Calculated properties

crystal, space group, system, method, result
MoZnSb, I4mm, -, PBEsol, mean density of states in a window of roughly ±0.2 eV centred on EF 0.823 states/eV per atom; mean Fermi speed 2.581 10⁵ m/s; Voigt–Reuss–Hill shear modulus 86.21 GPa; polycrystalline Young's modulus (Hill) 216.8 GPa; elastic stiffness constant C11 211.1 GPa; elastic stiffness constant C12 137.1 GPa
CaGe2O5, P-1, (100)-plane biaxial strain: -1%, HSE06+BSE, refractive index at 589 nm including excitonic effects 1.896